Computed values

We ran r²SCAN on a Zn atom (neighbours O at 1.93, 2.02 and 2.06 Å; H at 1.82 Å; nearest metal Ga at 3.10 Å; 1.82 Å from the defect) at an O vacancy holding one H (charge +1; as H on metal; the missing O was bonded to 1 In, 1 Ga and 1 Zn; nearest metals Zn at 1.9 Å, In at 2.1 Å, Ga at 2.7 Å, Zn at 3.4 Å and Zn at 3.4 Å) in low-density a-InGaZnO4 (ρ = 5.53 g/cm³) (remark: such values missed their lab check; a learned potential made the glass; includes a lasting rearrangement of the glass) and found that its QCC C_Q for Zn-67 is -20.4 MHz and its asymmetry η_Q of the quadrupole coupling tensor is 0.40.